Task: estimate the r2SCAN+U result for BaV8O16 in P-1.
Answer: mass density 4.57 g/cm3 and energy above the convex hull of competing phases 5 meV/atom

Q: What does r2SCAN meta-GGA give for Mn₄Fe₃ intermetallic in P1?
A: The mass density is 7.01 g/cm3, the energy above the convex hull of competing phases is 155 meV/atom, the cohesive energy (E_coh) is 3.69 eV per atom and the N(E_F) is 0.68 per eV per atom.

Q: What does r2SCAN meta-GGA give for Y₂CSe in R3̄m?
A: The mass density is 5.52 g/cm3, the energy above the convex hull of competing phases is -49 meV/atom and the cohesive energy (E_coh) is 6.01 eV per atom.

Task: estimate the r2SCAN meta-GGA result for MnCo₂Ga₄ intermetallic in R3̄m.
Answer: mass density 8.05 g/cm3, energy above the convex hull of competing phases -7 meV/atom, cohesive energy (E_coh) 3.66 eV per atom and N(E_F) 0.35 per eV per atom

Q: What does r2SCAN+U give for Fe2WO6 in Pbcn?
A: The mass density is 6.82 g/cm3 and the energy above the convex hull of competing phases is 10 meV/atom.

Q: What does r2SCAN+U give for sodium chromium fluoride (Na₂CrF₄) in P2₁/c?
A: The mass density is 3.26 g/cm3 and the energy above the convex hull of competing phases is 68 meV/atom.

Task: estimate the r2SCAN meta-GGA result for AcSb in Fm-3m.
Answer: mass density 7.35 g/cm3, energy above the convex hull of competing phases -356 meV/atom and cohesive energy (E_coh) 4.55 eV per atom

Task: estimate the r2SCAN meta-GGA result for manganese cobalt copper germanide (MnCoCuGe₂) in P3m1.
Answer: mass density 7.62 g/cm3, energy above the convex hull of competing phases 63 meV/atom, cohesive energy (E_coh) 4.00 eV per atom and N(E_F) 0.33 per eV per atom

Task: estimate the r2SCAN meta-GGA result for FeRh3 in P-6m2.
Answer: mass density 11.24 g/cm3, energy above the convex hull of competing phases 111 meV/atom, cohesive energy (E_coh) 5.26 eV per atom and N(E_F) 1.19 per eV per atom

Q: What does r2SCAN meta-GGA give for Sc₃Sb₂S in P3̄m1?
A: The mass density is 5.01 g/cm3, the energy above the convex hull of competing phases is 62 meV/atom and the N(E_F) is 0.32 per eV per atom.

Q: What does r2SCAN meta-GGA give for Chevrel phase LuMo₆S₈?
A: The mass density is 6.20 g/cm3, the energy above the convex hull of competing phases is -7 meV/atom, the cohesive energy (E_coh) is 5.15 eV per atom and the N(E_F) is 0.36 per eV per atom.

Q: What does rev-vdW-DF2 give for Pb6S5 in C2/m?
A: The mass density is 7.66 g/cm3, the energy above the convex hull of competing phases is 91 meV/atom and the N(E_F) is 0.07 per eV per atom.

Task: estimate the r2SCAN+rVV10 result for lithium technetium oxide (LiTcO₄) in I4̄.
Answer: mass density 2.51 g/cm3, energy above the convex hull of competing phases 59 meV/atom and cohesive energy (E_coh) 5.02 eV per atom

Task: estimate the r2SCAN meta-GGA result for Ti5NbO12 in C2/m.
Answer: mass density 4.53 g/cm3, energy above the convex hull of competing phases 12 meV/atom, cohesive energy (E_coh) 6.78 eV per atom and N(E_F) 0.37 per eV per atom

Q: What does r2SCAN meta-GGA give for strontium beryllium oxide (SrBe₃O₄) in P6̄2c?
A: The mass density is 3.65 g/cm3, the energy above the convex hull of competing phases is -10 meV/atom and the cohesive energy (E_coh) is 6.06 eV per atom.

Task: estimate the r2SCAN+rVV10 result for magnesium cadmium telluride (MgCdTe₂) in P4̄m2.
Answer: mass density 4.79 g/cm3, energy above the convex hull of competing phases 3 meV/atom and cohesive energy (E_coh) 2.81 eV per atom

Q: What does r2SCAN meta-GGA give for ZrNbGa intermetallic in I4/mmm?
A: The mass density is 7.44 g/cm3, the energy above the convex hull of competing phases is -2 meV/atom, the cohesive energy (E_coh) is 5.50 eV per atom and the N(E_F) is 0.86 per eV per atom.

Task: estimate the r2SCAN meta-GGA result for AlSiCN in Pca2₁.
Answer: mass density 3.24 g/cm3, energy above the convex hull of competing phases 59 meV/atom and cohesive energy (E_coh) 6.07 eV per atom

Q: What does r2SCAN+rVV10 give for potassium copper zinc telluride (KCuZnTe₂) in I4̄m2?
A: The mass density is 5.30 g/cm3, the energy above the convex hull of competing phases is 32 meV/atom and the cohesive energy (E_coh) is 2.97 eV per atom.
When KCuZnTe2 (tetragonal, I4/mmm) is measured, the density is 5.172 g/cm³ (X-ray density).

Task: estimate the r2SCAN+rVV10 result for AsP in R3m.
Answer: mass density 3.24 g/cm3, energy above the convex hull of competing phases 100 meV/atom and cohesive energy (E_coh) 3.20 eV per atom

Task: estimate the r2SCAN meta-GGA result for thorium cobalt silicide (Th₃CoSi₂) in Pnma.
Answer: mass density 9.56 g/cm3, energy above the convex hull of competing phases 16 meV/atom, cohesive energy (E_coh) 5.92 eV per atom and N(E_F) 0.60 per eV per atom

Task: estimate the r2SCAN meta-GGA result for sodium beryllium hydride (Na₃BeH₅) in I4/mcm.
Answer: mass density 1.40 g/cm3, energy above the convex hull of competing phases 6 meV/atom and cohesive energy (E_coh) 2.38 eV per atom

Q: What does r2SCAN meta-GGA give for Fe4Co8GaSi3 in R-3m?
A: The mass density is 7.96 g/cm3, the energy above the convex hull of competing phases is -3 meV/atom, the cohesive energy (E_coh) is 4.97 eV per atom and the N(E_F) is 0.15 per eV per atom.

Task: estimate the r2SCAN meta-GGA result for K₂HgGeSe₄ in I4̄2m.
Answer: mass density 4.94 g/cm3, energy above the convex hull of competing phases -1 meV/atom and cohesive energy (E_coh) 2.85 eV per atom

Q: What does r2SCAN meta-GGA give for monoclinic CoGeO₃?
A: The mass density is 5.43 g/cm3, the energy above the convex hull of competing phases is 30 meV/atom and the cohesive energy (E_coh) is 4.96 eV per atom.

Q: What does r2SCAN meta-GGA give for zinc indium aluminum oxide (ZnInAlO₄) in Cmcm?
A: The mass density is 5.59 g/cm3, the energy above the convex hull of competing phases is 92 meV/atom and the cohesive energy (E_coh) is 4.94 eV per atom.

Q: What does r2SCAN+rVV10 give for Nd₂Hf₃O₈Cl₂ in Pbcn?
A: The mass density is 7.16 g/cm3 and the energy above the convex hull of competing phases is 113 meV/atom.

Task: estimate the r2SCAN meta-GGA result for Y₂Pt₂In intermetallic in P4/mbm.
Answer: mass density 10.32 g/cm3, energy above the convex hull of competing phases 30 meV/atom, cohesive energy (E_coh) 5.59 eV per atom and N(E_F) 0.57 per eV per atom

Task: estimate the r2SCAN+rVV10 result for Mg2Cd2Te3Se in C2.
Answer: mass density 4.75 g/cm3, energy above the convex hull of competing phases 42 meV/atom and cohesive energy (E_coh) 2.91 eV per atom

Q: What does r2SCAN meta-GGA give for titanium manganese antimonide (Ti₄MnSb₂) in I4/mcm?
A: The mass density is 6.08 g/cm3, the energy above the convex hull of competing phases is 24 meV/atom, the cohesive energy (E_coh) is 4.33 eV per atom and the N(E_F) is 0.41 per eV per atom.

Task: estimate the r2SCAN+rVV10 result for B₁₀F₁₂ in I4₁/a.
Answer: mass density 2.15 g/cm3, energy above the convex hull of competing phases 186 meV/atom and cohesive energy (E_coh) 5.35 eV per atom

Q: What does r2SCAN meta-GGA give for eta-carbide Mo₃Co₃C?
A: The mass density is 9.38 g/cm3, the energy above the convex hull of competing phases is 60 meV/atom, the cohesive energy (E_coh) is 5.52 eV per atom and the N(E_F) is 0.91 per eV per atom.